First-principles data

monoclinic CsAlSe2 (cesium aluminum selenide) [No. 15] | RS-DDH | calculated direct band gap 4.501 eV
monoclinic Cs3RhF6 (cesium rhodium fluoride) [No. 12], ε_[010] = +2%, uniaxial | optPBE-vdW | calculated direct band gap 2.256 eV
Ba5As2OSe [P4/mmm] | r2SCAN | calculated direct band gap 0.945 eV
triclinic Pb5GeO8 [No. 2], -1% biaxial strain parallel to (001) | vdW-DF-cx | calculated direct band gap 2.362 eV
CH3N3O2S [P-1] | SG4 | calculated direct band gap 4.253 eV
CdNb2O6 [C2/m], -1.2% biaxial strain in the (001) plane | PBEsol | calculated direct band gap 3.370 eV
triclinic C2H8FNOGe [No. 2], 4.5 GPa | DD-r2SCANH | calculated direct band gap 8.034 eV
rhombohedral KFeO3 (potassium iron oxide) [No. 148] | r2SCAN | calculated direct band gap 1.462 eV
monoclinic TlSeS [No. 14] | r2SCAN+D3(BJ) (remark: doubtful: the cell's symmetry or starting geometry may have kept it from a lower structure) | calculated direct band gap 1.047 eV
orthorhombic ordered Ba0.75Sr0.25O [No. 65] | HSE06 | calculated direct band gap 3.388 eV | reciprocal of the direction-averaged inverse hole effective mass 0.919 mₑ
monoclinic LaAlTeSe [No. 6] | HSE06 | calculated direct band gap 1.230 eV
LuHBrI [P3m1] | HSE06+D3(BJ) | calculated direct band gap 4.241 eV